Calculated properties

β-Na₂ThF₆ was studied in DFT (PBEsol), where its calculated E_gap equals 6.7 eV.

The (001) surface of orthorhombic MgLa₂ [Cmcm, no. 63] (14.3 Å thick) was studied in vdW-DF (remark: doubtful: it includes the strain energy of another functional's geometry), where its surface energy per unit area equals 0.8 J/m2.

Within TASK, the (101) surface of Sc5Ni4Zn [P4/mmm] (12.4 Å film) (remark: doubtful) is found to have a DOS near EF (about ±0.2 eV) of 0.669 states/eV per atom.

Within hybrid DFT (HSE06), the Mo_Hf defect in hexagonal CaHfCu₄Al₂ [P6̄m2, no. 187] (1/4 substitution) is found to have a DOS near EF (about ±0.4 eV) of 0.336 states/eV per atom.

The (110) surface of cubic ScAgZnAl [F4̄3m, no. 216] (9.1 Å thick) was studied in optPBE-vdW, where its calculated E_gap equals 0.0 eV.

The Zn_Ga defect in hexagonal Ti₄GaC₂S [P6̄m2, no. 187] (1/4 substitution) was studied in PET-OMat-S (machine-learned potential), where its energy of substitution equals 0.8 eV.

The Asᵢ[0] defect in monoclinic La₄BiAsSe₂ [P2/m, no. 10] (32-atom cell, chemical potentials of the pure elements) was studied in hybrid DFT (HSE06) (remark: doubtful: it includes the strain energy of another functional's geometry), where its E_f equals 1.8 eV.

Within PBEsol+DMFT, CsVS2 [C2/c] is found to have a largest persistent d-electron local moment in the paramagnet of 0.839 μ_B, a largest unscreened (instantaneous) d-shell local moment of 1.851 μ_B and a mass enhancement m*/m of 2.090.

The Ge_Ni[0] defect in cubic Sr₃Ni₄Ge₄ [I4̄3m, no. 217] (33-atom host supercell) was studied in DFT (PBEsol), where its DOS near EF (about ±0.4 eV) equals 0.571 states/eV per atom.

The B_C defect (next to 1 C) in monoclinic YC₂ [C2/m, no. 12] (1/16 substitution) was studied in r2SCAN+SOC, where its DOS near EF (about ±0.4 eV) equals 0.193 states/eV per atom.

The Pb_Pd[0] defect in orthorhombic PbPdO₂ [Imma, no. 74] (32-atom host supercell) was studied in DFT (r2SCAN), where its average outward relaxation of the first-neighbor shell around the defect equals 0.340 angstrom and its largest displacement magnitude among host-lattice atoms equals 0.380 angstrom.

AlB2N3 [P63/mcm] was studied in r2SCAN+rVV10, where its formation energy from the elements equals -1.2 eV atom⁻¹.

Within r2SCAN+SOC, the (001) surface of tetragonal ScZr₄N₄ [I4/m, no. 87] (6.8 Å thick) (remark: doubtful: it includes the strain energy of another functional's geometry) is found to have a surface energy per unit area of 1.5 J/m2.

Within hybrid DFT (HSE06), monoclinic Pd₁₀ZnAg [C2/m, no. 12] is found to have a V/N of 15 A^3/atom.

monoclinic Ga₃SeS₂ [Cm, no. 8] was studied in rVV10, where its B0 equals 34 GPa.

orthorhombic ordered Cs₀.₇₅Rb₀.₂₅F₂ [Immm, no. 71] was studied in BEEF-vdW (remark: doubtful: it includes the strain energy of another functional's geometry), where its formation energy from the elements equals -1.9 eV atom⁻¹.